{"formula": "LuSbO4", "sg": "C2/c", "xc": "SevenNet-l3i5 (machine-learned potential)", "shear modulus (Hill average) [GPa]": 76.10, "Young's modulus (Hill average) [GPa]": 194.5, "highest zone-centre vibration of the computed cell [cm⁻¹]": 721.4, "Poisson's ratio (Hill average)": 0.278, "longitudinal speed of sound in a polycrystal [km/s]": 5.487, "transverse speed of sound in a polycrystal [km/s]": 3.044}
{"formula": "In2Te", "sg": "No. 12", "case": "-1.5% biaxial strain in the (001) plane", "xc": "DFT (PBEsol)", "remark": "without LO-TO splitting", "highest zone-center phonon [cm-1]": 124}
{"formula": "Ti2Mo2S5Te3", "sg": "No. 156", "case": "+0.75% uniaxial strain along [1-100]", "xc": "HSE12s", "calculated band gap [eV]": 0.0}
{"formula": "KNa4CuO2Se", "sg": "No. 123", "case": "+1.5% uniaxial strain along [001]", "xc": "HSEsol", "calculated band gap [eV]": 2.7}